Crystal & Case & Functional & Remark & Result \\
\hline
Fd-3m Ge_(1−x)Mn_x with x = 1.56% (6.8×10²⁰ substitutional Mn atoms per cm³) & periodic dopants in the neutral charge state, undoped r2SCAN lattice vectors, spin-orbit effects omitted, bottom of the conduction band taken at L & DFT (r2SCAN) & not checked against measurements; its carriers are neither clearly free nor bound; the valence band edge is ill-defined & ΔE on doping, lowest split VBM level (majority spin) -0.504 eV; majority-spin VB edge spectral weight in the lowest split component 34 %; dopant-induced shift ΔE of the second-lowest sublevel of the majority-spin valence-band edge 0.451 eV; majority-spin spectral weight of the second-lowest VBM sublevel 59 % \\
cerium-doped In₂O₃ (Ia-3) with [Ce_In] = 1.9×10²¹ cm⁻³ (6.25% of that sublattice) & periodic supercell, dopant charge state q = 0, site next to 6 O, undoped r2SCAN cell parameters, site point group 2, SOC not included & DFT (r2SCAN) & not checked against measurements; another form is close in energy, and other methods may prefer it; dopant states pin the Fermi level, so the carrier count is an estimate & ΔE on doping, lowest split VBM level (majority spin) -0.177 eV; majority-spin VB edge spectral weight in the lowest split component 14 %; dopant-induced shift ΔE of the second-lowest sublevel of the majority-spin valence-band edge -0.120 eV; majority-spin spectral weight of the second-lowest VBM sublevel 24 %; majority-spin shift on doping of the third-lowest sublevel of the split valence band edge -0.032 eV; majority-spin spectral weight of the third-lowest split valence-band-edge level 56 % \\